Calculations on a sheet of Ge4 Se3 Te1 with LDA yield a ΔHf of -0.05 eV/atom.
Calculations on Ga5AlP6 in Cm with PET-MAD-S 1.6+D3(BJ) (machine-learned potential) yield a ΔHf of -0.55 eV/atom.
With PBEsol, we obtain for Cd3 Se1 Te3 Zn1 in R3m, #160 a ΔHf of -0.30 eV/atom.
Calculations on Ga1 O3 Sc1 in R32, #155 with PBEsol yield a ΔHf of -2.75 eV/atom.
Calculations on Zn2Zr4NiPdIn2 in Amm2 with SCAN (remark: doubtful: it includes the strain energy of another functional's geometry) yield a ΔHf of -0.56 eV/atom.
Calculations on Ge1 Se6 Sn2 in P-31m, #162 with PBE+D3(BJ) yield a ΔHf of -0.29 eV/atom.
With PBE, we obtain for Au1 Cu1 Sn2 in P-3m1, #164 (remark: doubtful: it includes the strain energy of another functional's geometry) a ΔHf of -0.10 eV/atom.
Calculations on WTaSi4 in Cmmm with PET-OMat-S (machine-learned potential) yield a ΔHf of -0.35 eV/atom.
With PBE+D3(BJ), we obtain for a sheet of Co1 O1 S1 in P3m1, #156 (number of layers: 1) a ΔHf of -0.43 eV/atom.
Calculations on Cu1 Ga1 Se1 Te1 in Cc, #9 with PET-OMAD-S (machine-learned potential) yield a ΔHf of -0.33 eV/atom.
Calculations on Ge1 Si1 in P63mc, #186 with SevenNet-0 (machine-learned potential) yield a ΔHf of -0.01 eV/atom.
With vdW-DF-cx, we obtain for ScAg2 in I4/mmm (remark: doubtful: it includes the strain energy of another functional's geometry) a ΔHf of -0.34 eV/atom.